DFT results

formula & symmetry & system & method & remark & electron effective mass [m0] \\
\hline
SnNiYLi & F-43m & - & DFT-r2SCAN & - & 0.71 \\
SnZnO$_{3}$ & I4/mcm & - & AM05 & - & 0.15 \\
C4H12F4O2Se2Sn2 & P-1 & - & rVV10 & - & 1.20 \\
C$_{4}$H$_{7}$BrINTe$_{2}$ & Cc & +1% uniaxial strain along [001] & DFT-HSE06 & doubtful & 4.37 \\